compound; case; theory; remark; segregation energy from its most stable site in bulk Ru (negative if bound) (most stable site) [eV]
N at the Σ7 (21-30)[0001] symmetric tilt grain boundary in hcp Ru; segregant areal density 1.64 nm^-2; RPBE; the same calculation in r2SCAN missed its lab check; -1.58